Calculated properties

When BH3 adsorbed on Mo(321) is calculated with detailed balance with unit sticking on optB88-vdW//rev-vdW-DF2 (remark: the same calculation in rev-vdW-DF2 missed its lab check on binding energies), the log10(k_des/s⁻¹) at 200 °C is -11.7, the log10(k_des/s⁻¹) at 300 °C is -6.8 and the log10(k_des/s⁻¹) at 400 °C is -3.4.